Within HSEsol, Ti2Mg3O7 [P-1] is found to have a theoretical E_gap of 4.88 eV.

InAgF4 [I4_1/amd] was studied in r2SCAN, where its theoretical E_gap equals 0.78 eV.